DFT results

When chalcopyrite copper aluminum disulfide is calculated with DFT (PBE), the isotropic shear modulus is 35.5 GPa, the isotropic Young's modulus is 92.7 GPa, the isotropic Poisson's ratio is 0.307, the elastic constant C11 is 108 GPa, the elastic constant C12 is 63.2 GPa and the elastic constant C13 is 66.5 GPa.

When half-Heusler LaPdBi is calculated with HSEsol, the isotropic shear modulus is 40.1 GPa, the isotropic Young's modulus is 104 GPa, the isotropic Poisson's ratio is 0.293, the elastic constant C11 is 149 GPa, the elastic constant C12 is 50.9 GPa and the elastic constant C13 is 50.9 GPa. When LaPdBi (F-43m) is measured, the Young's modulus is 83 GPa (half-Heusler, polycrystal, spark plasma sintered, PEM).